Q: What does LC-ωPBE-D3(BJ)/SMD//B3LYP-D4 give for F⁻-induced Si–N scission of Si(OSiH3)2(NH2)-NHSiH3 (SiON cluster model) in water (3 extra explicit H2O, [etchant] = 1 M, associative pathway) (remark: this method missed its lab check)?
A: The Gibbs energy ΔG at 25 °C of the third intermediate (an adduct) referenced to infinitely separated reactants is 31.6 kJ/mol, the free energy of the adduct INT4 relative to the isolated reactants at 25 °C is 51.8 kJ/mol, the Gibbs energy change from the separated reactants to the fifth intermediate (adduct) at 25 °C is 63.7 kJ/mol, the Gibbs free energy of TS6 (Si-N bond cleavage) relative to the separated reactants at 25 °C is 69.3 kJ/mol and the relative Gibbs energy of the post-reaction complex (25 °C, separated reactants as zero) is 16.3 kJ/mol.

Task: estimate the ωB97M-V/SMD//B3LYP-D4 result for the fourth transition state in the aqueous cleavage of the Si-N bond of Si(NH2)2(OH)-NHSiH3 (a cluster model of silicon nitride) by water (helped by H2SO4) (3 further explicit waters, etchant at 1 mol/L, its parts already together, associative path; at this point: H transfer).
Answer: WBI of the Si–N bond to the leaving group 0.47, central Si atomic charge (IAO) 1.81 e and leaving N atom charge (IAO) -0.94 e

Q: What does PBEsol give for diffusion of the W self-interstitial in bulk C11b WSi2 (remark: not checked against measurements; a path might leave an antisite behind)?
A: The migration energy is 1.58 eV.

Task: estimate the RPBE-D3//r2SCAN+rVV10 result for HCl on a-HfO2 with 6.7 F per nm² (coverage 0.84 per nm², reacted: split into Cl (on Hf) and H (on O), 1 Cl-H bond opened) (remark: not checked against measurements; one small patch, and a learned potential made the glass; the surface is metastable, as it has a lower form; other products may be lower).
Answer: ΔE_ads, reactive, from the gas phase (exothermic < 0) -1.15 eV

Task: estimate the r2SCAN result for an O atom (neighbours Zn at 1.90 Å (which has 3 O), In at 2.09 Å (6 O), Zn at 2.10 Å (4 O), In at 2.47 Å (5 O); 3.44 Å from the defect) at an O vacancy (charge +1; the missing O was bonded to 1 In and 3 Zn; nearest metals In at 2.1 Å, Zn at 2.1 Å, Zn at 2.4 Å, Zn at 3.0 Å and Zn at 3.1 Å) in amorphous InGaZnO4 of low density (4.75 g/cm³) (remark: not checked against measurements; a learned potential made the glass; it may ionize in a larger cell; this form is never the stable one in HSE06).
Answer: isotropic hyperfine interaction constant of the ¹⁷O nucleus -57.0 MHz, smallest-magnitude principal value of the ¹⁷O hyperfine tensor -49.3 MHz, ¹⁷O hyperfine coupling A_yy (intermediate-magnitude principal value) -49.5 MHz and oxygen-17 principal hyperfine parameter A of largest magnitude -72.2 MHz

Q: What does optB88-vdW//rev-vdW-DF2 give for the decomposition of the RhO adsorbate to Rh and O adatoms on rhodium (211) (remark: the same calculation in rev-vdW-DF2 missed its lab check)?
A: The activation energy from the adsorbed reactant is 0.62 eV.

Q: What does LDA on r2SCAN+rVV10 geometries give for a P4mm PbTiO3(001) slab between two RuO2-terminated SrRuO3(001) electrodes held at the same potential (9 cation planes with PbO outermost, SrRuO3 (Pm-3m perovskite) strained to the film's in-plane cell, sharp-interface monodomain model) (remark: not checked against measurements; the film is so thin that its interfaces distort its middle; a band edge may be pinned at the Fermi level)?
A: The out-of-plane electric field E_z inside the film (negative if antiparallel to P) is -3.5 MV/cm.

Q: What does transition-state theory on optB88-vdW//r2SCAN+rVV10 (no better than guessing on published processes) give for the initial uptake of tricarbonyl(trimethylenemethane)ruthenium after the inhibitor methanethiol (100 Pa; a layer with a one-molecule gap in each cell wherever it stays) on clean TiN(100) versus amorphous SiO2 with a surface OH density of 4.1 per nm² (precursor partial pressure 10 Pa) (remark: r2SCAN+rVV10 missed its lab check on sticking probabilities; first steps on ideal surfaces, not a film's selectivity; one patch of a glass that a learned potential made; the reference surface relaxed to a lower form; the slab has a lower form; this approach missed its lab check on selectivity; uptake on TiN(100) is rough)?
A: The orders of magnitude in uptake-rate ratio, TiN(100) over SiO2, at 150 °C is -17.6.

Q: What does rev-vdW-DF2 on r2SCAN+rVV10 geometries give for the reaction Si-CH3 + HF → Si-F + CH4 of one molecule with one Si-CH3 bond in carbon-doped oxide (SiCOH) with one CH3 for every three Si (amorphous Si30C10O55H30 model) (single site chosen for a low-energy product: bond length 1.83 Å, Si under attack with 3 O and 1 C neighbors, departing C with 3 H and 1 Si neighbors and angles to the bond of 110°, 111° and 112°) (remark: barely checked against measurements; the glass is a bond-switching model; probably about 0.2 eV too low, to judge by coupled cluster on molecules)?
A: The ΔE‡ (relative to the separated gas molecule and glass) is 1.30 eV and the transition-state energy above the molecule's lowest state beside the bond is 1.32 eV.

Task: estimate the rev-vdW-DF2 result for substitutional S on the Se site in a freestanding pentagonal PdSe2 monolayer (remark: a lower bound, as the guest's own compounds aren't counted; not checked against measurements).
Answer: formation energy of the neutral defect (Se-rich, S from α-S) -0.05 eV and formation energy of the neutral defect (Pd-rich, S from α-S) -0.24 eV

Q: What does r2SCAN-D4//ωB97X-D3(BJ) give for gaseous W(NO)⁻ (triplet, anion of: nitrosyltungsten) (remark: the singlet is spin-contaminated, so the true gap is probably about twice this; a ground state's spin is unsure)?
A: The S–T gap E_singlet − E_triplet (without ZPVE) is 0.15 eV.

Task: estimate the r2SCAN+rVV10 result for the reaction Al-N + H2O → Al-OH + H-N of one molecule with one Al-N bond in amorphous AlN network (for one 1.83 Å bond chosen as representative, with 4 N around the Al under attack and 4 Al around the leaving N, at 104°, 108° and 114° to the bond) (remark: this method missed its lab check on reaction energies; a learned potential made the glass; other bonds change too; the search is unsure in glasses with a metal; the molecule falls apart with no barrier; the attacked bond doesn't fully break).
Answer: reaction Gibbs energy at 25 °C and 1 bar partial pressure of each gas 2.47 eV, reaction Gibbs energy at 400 °C and 1 bar partial pressure of each gas 3.16 eV and reaction Gibbs energy at 900 °C and 1 bar partial pressure of each gas 4.05 eV